O vacancy near the SiO<sub>2</sub>/Si<sub>0.5</sub>Ge<sub>0.5</sub>(001) interface, Si<sub>0.5</sub>Ge<sub>0.5</sub> coherently strained to Si, 0.9 Å into the Si0.5Ge0.5 from interface 1, total charge 0, reaction: Si-Si + HCl → Si-Cl + H-Si
functional: HISS + transition-state theory with a kT/h prefactor
remark: one path at one site in one model; not checked against measurements
log₁₀ of the forward reaction rate (s⁻¹) including zero-point energy at 125 °C: 4.9
log₁₀ of the forward reaction rate (s⁻¹) including zero-point energy at 400 °C: 8.4
log10 of the reverse-reaction rate per second with zero-point vibrational energy correction, 125 °C: -12.8
log10 of the reverse-reaction rate per second with zero-point vibrational energy correction, 400 °C: -2.1

Si dangling bond back-bonded to three Si atoms near the HfO<sub>2</sub>/Si(001) interface, 0.7 Å into the Si from interface 2, the lower (001) face of Si against HfO2, total charge 0, reaction: Si-H → H in one of that atom's back bonds
functional: HSE06 + transition-state theory with a kT/h prefactor
remark: one path at one site in one model; this method missed its lab check
log₁₀ of the forward reaction rate (s⁻¹) including zero-point energy at 125 °C: -2.9
log₁₀ of the forward reaction rate (s⁻¹) including zero-point energy at 400 °C: 3.8